DFT results

## Pd(111)/MgCN2(01-12) stack
r2SCAN+rVV10 results
shortest distance across: 2.21 Å
interface dipole: 1.22 eV